DFT results

Q: What does GGA-PBE give for Cs1 I5 Tl4 (R-3m, #166)?
A: The calculated least direct gap is 2.46 eV.